First-principles data

When monoclinic K2TlAcO4 (P2/m, monoclinic) is calculated with r2SCAN, the main component Vzz of the EFG tensor at Tl is 11.8 ×10²¹ V/m², the EFG asymmetry parameter η at the Tl site is 0.33, the main component Vzz of the EFG tensor at Ac is 39.6 ×10²¹ V/m² and the EFG asymmetry parameter η at the Ac site is 0.32.

We ran HSE06 on ammineite (Cu(NH3)2Cl2) and found that its calculated band gap Eg is 3.34 eV.

We ran r2SCAN on tetragonal BaLaIr4Ge4 (P4/mmm, tetragonal) and found that its spectral reflectance R(λ) at 450 nm is 44 %, its spectral reflectance R(λ) at 550 nm is 40 %, its spectral reflectance R(λ) at 633 nm is 44 % and its spectral reflectance R(λ) at 650 nm is 45 %.

We ran r2SCAN on trigonal SrBiPuO6 (P-31c, trigonal) and found that its calculated band gap Eg is 2.00 eV.

We ran HSE06 on monoclinic TlRh(SO4)2 (C2/m, monoclinic) and found that its calculated smallest valence-to-conduction band separation at the same k-point is 3.37 eV, its calculated fundamental gap including spin–orbit effects is 3.30 eV and its calculated lowest direct bandgap including spin-orbit interaction is 3.38 eV.

We ran r²SCAN+rVV10 on monoclinic C3H7NO5 (P21/c, monoclinic) and found that its average Bader volume of C is 5.2 Å³, its average Bader volume of H is 2.7 Å³, its average Bader volume of O is 15.9 Å³ and its average Bader volume of N is 15.9 Å³.

We ran r2SCAN on trigonal Ti2SnO6 (P-31m, trigonal) and found that its per-atom electron population of the occupied Ti(3d) states is 1.9, its centre of gravity of the occupied Ti 3d states with respect to the top of the valence band is -3.23 eV, its per-atom electron population of the occupied Sn(5s) states is 0.6, its centre of gravity of the occupied Sn 5s states with respect to the top of the valence band is -6.71 eV, its per-atom electron population of the occupied Sn(5p) states is 0.8 and its centre of gravity of the occupied Sn 5p states with respect to the top of the valence band is -4.30 eV.

When monoclinic V2O3 is calculated with r²SCAN+U, the Pugh ratio (K/G) is 2.22, the longitudinal speed of sound is 8.40 km/s, the transverse elastic wave velocity vt is 4.46 km/s, the average acoustic velocity is 4.98 km/s, the Debye temperature (ΘD) is 686 K and the minimum lattice thermal conductivity is 2.1 W/(m·K). When V2O3 (phase not stated) is measured, the Debye temperature is 585 K (0.4 to 30 K, calorimetric). When V2O3 (α-Al2O3 type (trigonal), R-3c) is measured, the longitudinal speed of sound is 7.517 km/s (single crystal, 273 K, Hill average, ultrasonic pulse) and the transverse speed of sound is 4.058 km/s (single crystal, 273 K, Hill average, ultrasonic pulse).

We ran r²SCAN+rVV10 on tetragonal TlBiSnCl6 (P42nm, tetragonal) and found that its average Bader volume of Tl is 31.7 Å³, its average Bader volume of Bi is 20.6 Å³, its average Bader volume of Sn is 22.4 Å³ and its average Bader volume of Cl is 34.7 Å³.

We ran r2SCAN on L10 PdPt and found that its bulk modulus B0 is 223 GPa.

When CaFeCoP2 (I-4m2) is calculated with r2SCAN, the elastic stiffness C11 is 273 GPa, the elastic stiffness C12 is 79.7 GPa, the elastic stiffness C13 is 58.0 GPa, the elastic stiffness C33 is 69.2 GPa, the elastic stiffness C44 is 52.2 GPa and the elastic stiffness C66 is 122 GPa.

When orthorhombic Fe2Pd3Pt (Cmmm, orthorhombic) is calculated with r2SCAN, the ⟨ε2^inter⟩ (800–2500 nm) is 44.

When hexagonal La3RhIr2Sn3 (P-62m, hexagonal) is calculated with r2SCAN, the L* is 76, the CIELAB a* (+ red, − green) is 1, the CIE b* is 0.00 and the chroma (C*ab) is 1.

We ran r2SCAN on monoclinic PdRuTe4 (P21/c, monoclinic) and found that its average Bader charge of Pd is -0.12 e, its average Bader charge of Ru is -0.06 e and its average Bader charge of Te is 0.04 e.

We ran r2SCAN on orthorhombic K2BO2(OH) (Pnma, orthorhombic) and found that its me* is 0.55 mₑ.

We ran r2SCAN on tetragonal BaZnF4 (I41/a, tetragonal) and found that its E_hull is 47 meV/atom, its cohesion energy is 4.53 eV/atom and its mass density is 4.64 g cm⁻³.

We ran r2SCAN on 3c-Fe7Se8 and found that its E_hull is 105 meV/atom, its cohesion energy is 3.84 eV/atom and its mass density is 6.16 g cm⁻³.

We ran r2SCAN on Rb3ScNp2O9 (P-3m1) and found that its me* is 4.80 mₑ.

We ran r2SCAN on orthorhombic YAg (Pnma, orthorhombic) and found that its real relative permittivity (n² − k²) at 633 nm is -6.9 and its imaginary permittivity ε″ at 633 nm is 11.

We ran r2SCAN on SrCaCuS3 (Cmcm) and found that its E_form is -1.63 eV/atom.

When monoclinic RbCuRuCl6 (C2, monoclinic) is calculated with r²SCAN+rVV10, the hole band mass in a direction inclined at 2° to [100] is 3.7 mₑ, the mh* along b is 12 mₑ and the hole effective mass at 2° from the normal to the ab plane is 41 mₑ.

We ran r2SCAN on ThRu2B2 (Fddd) and found that its elastic stiffness C44 is 41.5 GPa, its elastic stiffness C55 is 82.4 GPa and its elastic stiffness C66 is 44.2 GPa.

When rhombohedral Sc4Rh2PtZn (R-3m, rhombohedral) is calculated with r2SCAN, the per-atom electron population of the occupied Sc(3d) states is 1.9, the scandium 3d band centre (filled states only, Fermi level at zero) is -2.47 eV, the per-atom electron population of the occupied Rh(4d) states is 8.4, the rhodium 4d band centre (filled states only, Fermi level at zero) is -2.73 eV, the per-atom electron population of the occupied Pt(5d) states is 9.0 and the platinum 5d band centre (filled states only, Fermi level at zero) is -4.14 eV.

When HfPd5Zn (P4/mmm) is calculated with r2SCAN, the main component Vzz of the EFG tensor at Hf is -3.43 ×10²¹ V/m², the EFG asymmetry parameter η at the Hf site is 0.00, the Hf quadrupolar coupling constant CQ (absolute value) is 279 MHz, the highest zero-field quadrupole resonance frequency of the Hf nuclei is 59.9 MHz, the main component Vzz of the EFG tensor at Zn is -1.56 ×10²¹ V/m² and the EFG asymmetry parameter η at the Zn site is 0.00.